Computed values

| Formula | Case | Method | Remark | Energy of adsorption before reaction, with negative values for bound states [eV] | Reaction energy ΔE, separated reactants → separated products [eV] | Energy of the separated products relative to the separated reactants, at the best site found [eV] | Reaction energy to the adsorbed product state, referenced to the separated reactants, before desorption [eV] | Desorption energy of the gas-phase product [eV] |
|---|---|---|---|---|---|---|---|---|
| α-cristobalite SiO2(101) with 4.9 Q3 silanols (single Si-OH) per nm² | reaction O-Hf(NEtMe)3* + Me2NNH2 → O-Hf(NEtMe)2(NHNMe2)* + HNEtMe (co-reactant's ligand exchange; following O-H* + Hf(NEtMe)4 → O-Hf(NEtMe)3* + HNEtMe; the grafted Hf is bonded to one O and one OH of the surface), lateral cell area of 1.63 nm² | RPBE//r2SCAN+rVV10 | not checked against measurements | -0.02 | 0.16 | -0.40 | 1.41 | -1.25 |